DFT results

compound	case	theory	remark	Bader net atomic charge (NAC) of Al [e]	Σq_Bader over the ligands [e]	outward relaxation of the Al atom [Å]	shortest bond distance from the Al atom to the surface [Å]	number of remaining Al–surface bonds
bare amorphous Al2O3	top Al atom (originally bonded to 3 O) carrying 2 CF3COO (the surface has 2 H on its O atoms), 1.11 nm² cell	r2SCAN+rVV10	one patch of a glass that a learned potential made	2.60	-1.80	0.73	1.76	3
amorphous AlF3	top Al atom (originally bonded to 5 F) carrying 1 HCOO (the surface has 1 F fewer), cell area 1.39 nm²	r2SCAN+rVV10	one site of one small amorphous model	2.64	-0.85	0.11	1.81	3